First-principles data

ordered In0.5Ga0.5P (P-4m2), Si incorporated on the Ga sublattice (Si_Ga) (site 3 of 3), 1 in 8 by LDA (remark: doubtful) => net spin moment of the cell 0.000 μB, largest spin moment on one atom 0.000 μB